DFT results

- the gas-phase protolysis GeCl4 + (CH3)2NNH2 → GeCl3NHN(CH3)2 + HCl: ωB97M-V//ωB97X-D3(BJ) reaction enthalpy at 298 K 29.0 kJ/mol, Gibbs energy of reaction at 100 °C and 1 bar 33.6 kJ/mol, Gibbs energy of reaction at 200 °C and 1 bar 35.4 kJ/mol, Gibbs energy of reaction at 300 °C and 1 bar 37.2 kJ/mol, Gibbs energy of reaction at 400 °C and 1 bar 38.9 kJ/mol
- wurtzite AlN, As_i, neutral, 1 unpaired electron, 1e20 defects/cm³: PBEsol (partly with r2SCAN force constants) + T-matrix and Boltzmann transport (remark: the same calculation in r2SCAN missed its lab check; leaves out scattering by the defect's spin or reorientation) mean phonon-defect scattering rate from the force-constant change alone (2 THz) 1.5 ns⁻¹, mean phonon-defect scattering rate from the force-constant change alone (3 THz) 11 ns⁻¹, mean phonon-defect scattering rate from the force-constant change alone (4 THz) 88 ns⁻¹, mean phonon-defect scattering rate from the force-constant change alone (6 THz) 210 ns⁻¹, mean phonon-defect scattering rate from the force-constant change alone (8 THz) 180 ns⁻¹, mean phonon-defect scattering rate from the force-constant change alone (12 THz) 180 ns⁻¹
- monoclinic HfO2, S_O-Ba_Hf complex, charge -1, spin 1/2, on the O site with 3 Hf at a mean 2.08 Å, about C1 symmetry, nucleus: O with 4 Hf at 2.14 to 2.29 Å, 2.89 Å from the atom with the most spin: HSE06 (remark: this charge is never the stable one) isotropic ¹⁷O hyperfine coupling a -5.90 MHz, axial ¹⁷O hyperfine coupling b (A∥ = a + 2b) -2.03 MHz, quadrupole coupling eQVzz/h of ¹⁷O -1.11 MHz, field-gradient asymmetry η 0.39, net spin on the atom (in its Voronoi cell) 0.012 electrons, net s spin on the atom (in its PAW sphere) 0.001 electrons
- amorphous InGaZnO4 with 6.9 OH per nm², loss peak (mostly the antisymmetric C-H stretch of CH3 bonded to Si) in the infrared difference spectrum (after less before, reacting groups only, field normal to the surface, 20 cm-1 line width) of the step O-H* + O-SiMe2(NMe2)* → (O)2SiMe2* + HNMe2 (earlier: SiMe2(NMe2)2 binds at O-H and loses NMe2 as HNMe2), 1.2 nm² cell: r2SCAN+rVV10 (remark: such values missed their lab check in r2SCAN+rVV10; one small patch, and a learned potential made the glass; the product may have lower forms) harmonic wavenumber 3087 cm-1
- a-HfSiO4, reaction Si-O + NH3 → Si-NH2 + H-O of one molecule with one Si-O bond, at one 1.62 Å bond picked as typical, with the attacked Si bonded to 4 O, and the leaving O to 2 Si at an angle of 133° to the bond, with the molecule beside it, before it reacts: r2SCAN+rVV10 (remark: a learned potential made the glass; other bonds change too) distance from the attacked Si to the leaving O 1.65 Å, distance from the attacked Si to the molecule's N 4.25 Å, distance from the molecule's N to the transferred H 1.02 Å, distance from the leaving O to the transferred H 3.84 Å
- amorphous In-Zn oxide (In:Zn = 1:1), O atom (bonded to 1 In and 3 Zn; 2.96 Å from the defect) at an O vacancy holding one H (charge -1; as H on metal; the missing O was bonded to 3 In; nearest metals In at 2.1 Å, In at 2.2 Å, In at 2.3 Å, Zn at 3.1 Å and Zn at 3.2 Å): r²SCAN (remark: such values missed their lab check; a learned potential made the glass; it may ionize in a larger cell; metals trap two of the electrons, and in HSE06 such forms are almost never as stable as charge +1) quadrupole coupling C_Q of ¹⁷O -1.44 MHz, field-gradient asymmetry η 0.25
- adsorbed CH3CH2I on Mo(110) (cyclopentadienyl precoverage 2.3 nm⁻²), 1.75 nm² cell: RPBE//rev-vdW-DF2 (remark: the same calculation in rev-vdW-DF2 missed its lab check on clean surfaces) adsorption energy (negative if bound) -0.21 eV
- reaction SiH2I2* → SiH2I* + I* on Si-terminated C54-TiSi2(111) precovered with 5.9 I per nm², 1.36 nm² cell: harmonic transition-state theory on optB88-vdW//rev-vdW-DF2 (remark: the same calculation in rev-vdW-DF2 missed its lab check on clean surfaces' barriers; the layer has a lower arrangement that the search missed; the surface itself rearranges) log10 of the forward rate constant in s⁻¹ (200 °C) -3.8, log10 of the forward rate constant in s⁻¹ (300 °C) -1.1, log10 of the forward rate constant in s⁻¹ (400 °C) 0.9, log10 of the reaction probability per collision from the gas (300 °C, if the layer doesn't block it) -12.5
- an adlayer of OH on Al-terminated D023-ZrAl3(110), 1.47 nm² cell: rev-vdW-DF2 (remark: the surface itself rearranges; lies above a mixture of thinner and denser layers in rev-vdW-DF2) work function (8.2 per nm²) 2.97 eV, mean Bader charge per adsorbate (8.2 per nm²) -0.95 e
- reaction Al(C2H5)3* → Al(C2H5)2* + C2H5* on Al-terminated γ-TiAl(110) precovered with 8.8 CH3 per nm², 1.37 nm² cell: rev-vdW-DF2 (remark: this method missed its lab check on clean surfaces' barriers; the layer has a lower arrangement that the search missed; the surface itself rearranges; the search may have missed a lower arrangement of the layer; may include a further rebuilding of the surface; the layer is metastable; it binds differently on the clean surface) energy of the transition state less that on the clean surface, both relative to the gas 1.70 eV
- uncoated rutile-phase TiO2(110), ordered monolayer of the carboxylic acid C11H5F17O2 (R-COOH → RCOO* + H*, R = 1H,1H,2H,2H-perfluorodecyl, H* on a surface anion), 3.49 molecules per nm², 2 per cell: optB88-vdW on rev-vdW-DF2 geometries (remark: this kind of calculation missed its lab check; sensitive to the slab's thickness; such changes were mostly too negative; protons moved, so the layer isn't quite the equation's product) change in work function on coating (the step in the vacuum level, with no band bending) 0.22 eV
- zinc-blende SiGe (F-43m), interstitial Zn, an ordered alloy, charge +1, spin 1/2, about Td symmetry, nucleus: Si with 4 Ge at 2.40 Å, 4.63 Å from the atom with the most spin, mean of 12 alike: r2SCAN on HSE06 geometries (remark: the isotropic part lacks core polarization) isotropic ²⁹Si hyperfine coupling a -5.58 MHz, axial ²⁹Si hyperfine coupling b (A∥ = a + 2b) -1.29 MHz